DFT results

r²SCAN run on cubic NiRh3Be16Al4 (#215) finished: calculated density = 4.59 g/cc, energy relative to competing phases = 10 meV per atom, E_coh = 4.51 eV/atom, density of states at the Fermi level = 0.19 per eV per atom